Calculated properties

formula & symmetry & case & method & remark & result & experimental value \\
\hline
NaCl-type magnesium selenide & - & - & DFT (LDA) & - & strong optical absorption onset E$_{onset}$ at 10 μm⁻¹ 3.455 eV; R(589 nm) 24.67 %; optical constant n at 589 nm 2.974; imaginary part of the refractive index at 589 nm 0.004; optical constant n at 193 nm 2.410; imaginary part of the refractive index at 193 nm 2.085 & refractive index 2.48 (halite type, at 589 nm) \\
BaGaAlSe4 & P4/nbm & - & SCAN+rVV10 & - & average volume per atom 28.7 Å3/atom & - \\
trigonal Ag$_{3}$Mg$_{4}$Rh$_{2}$(10$\bar{1}$0) & P$\bar{3}$m1 & 3.8 Å thin film & DFT (LDA) & doubtful & workfunction 3.33 eV & - \\
monoclinic Au$_{4}$La$_{3}$Sn$_{2}$ & C2/m & - & DFT-PBEsol & without LO-TO splitting & ω$_{max}$(Γ) 172 cm^-1 & - \\
LuCuPbSe3 & Cmcm & - & PET-OMat-S (machine-learned potential) & - & heat of formation -0.99 eV atom⁻¹ & - \\
B2 RuTi & Pm$\bar{3}$m & La$_{\mathrm{Ti}}$ center, 1/16 substitution & SOGGA & doubtful: it includes the strain energy of another functional's geometry & substitution energy E$_{sub}$ 3.59 eV & - \\
La3Pd & Cmcm & (110) surface, 7.3 Å film & DFT-HSE06 & - & density of states N(E) averaged over approximately E$_{F}$ ± 0.4 eV 1.147 states/eV per atom & - \\
orthorhombic Al$_{3}$Hf$_{2}$Ti$_{2}$ & Cmmm & Sc$_{\mathrm{Hf}}$ center, 1/8 substitution & DFT-r2SCAN & - & density of states N(E) averaged over approximately E$_{F}$ ± 0.4 eV 0.599 states/eV per atom & - \\
tetragonal Au$_{8}$Cu(001) & I4/mmm & 7.9 Å thin film & DFT-PBEsol & - & theoretical E$_{g}$ 0.00 eV & - \\
trigonal AuPdSbSn(11$\bar{2}$0) & P3m1 & 4.2 Å thin film & DFT-r2SCAN & - & workfunction 4.26 eV & - \\
cubic CrRh$_{7}$ & Fm$\bar{3}$m & V$_{\mathrm{Cr}}^{×}$ center, 32-atom supercell, Rh-rich conditions & optPBE-vdW & doubtful: it includes the strain energy of another functional's geometry & ΔE$_{f}$ 1.06 eV & - \\
tetragonal P$_{2}$Ti$_{2}$W & P4/mbm & - & DFT-r2SCAN & - & density of states N(E) averaged over approximately E$_{F}$ ± 0.4 eV 0.537 states/eV per atom; G$_{Hill}$ 109.7 GPa; Young's modulus E in the Hill approximation 275.5 GPa; C$_{11}$ 330.5 GPa; C$_{12}$ 102.7 GPa; C$_{13}$ 133.1 GPa & - \\
WMo2Ge3Si3 & Cm & Mn substituting for Mo (next to 6 Ge and 4 Si), 1 in 6 & MS-PBEl & - & density of states N(E) averaged over approximately E$_{F}$ ± 0.4 eV 0.189 states/eV per atom; electron spin polarization in an energy window around E$_{F}$ 19.19 %; M$_{tot}$ per cell 1.153 Bohr magnetons; largest single-site spin moment (m$_{max}$) 1.427 Bohr magnetons & - \\
triclinic MoS$_{8}$V$_{3}$ & P1 & As$_{\mathrm{S}}$ center (site 5 of 8), 1/16 substitution & DFT (LDA) & - & density of states N(E) averaged over approximately E$_{F}$ ± 0.4 eV 0.620 states/eV per atom; electron spin polarization in an energy window around E$_{F}$ -4.10 %; M$_{tot}$ per cell 3.138 Bohr magnetons; largest single-site spin moment (m$_{max}$) 0.896 Bohr magnetons & - \\
rhombohedral HgS$_{3}$SeZn$_{3}$(11$\bar{2}$0) & R3m & 7.8 Å thin film & DFT-r2SCAN & - & theoretical direct gap E$_{g}$,dir 2.035 eV & - \\
orthorhombic Br$_{2}$Li$_{5}$N(010) & Immm & 9.0 Å thin film & DFT-r2SCAN & - & electron affinity χ 1.51 eV & - \\